formula; symmetry; case; functional; remark; result
LuAu3; Pmmn, No. 59; -; r²SCAN; -; mean atomic volume 19.0 Å³ per atom
Ta3RuSe8; Cm; Bi substituting for Se (site 3 of 4), 1 in 16; r²SCAN+rVV10; doubtful: the cells may differ in a second way, such as a distortion that only some of them made, so their differences needn't come from the stated change; density of states within about 0.4 eV of the Fermi energy 0.353 states/eV per atom
La3AuS6; P-1, No. 2; (110) face, 10.7 Å thick layer; SevenNet-0 (machine-learned potential); doubtful: the cells may differ in a second way, such as a distortion that only some of them made, so their differences needn't come from the stated change; surface energy per unit area 0.51 J m⁻²
Cs3KNiO4; Cm, No. 8; -; LDA; -; "density of states within about 0.4 eV of the Fermi energy 0.652 states/eV per atom; near-E_F spin polarization -79.77 %; largest local spin magnetic moment μ_spin 0.867 μ_B"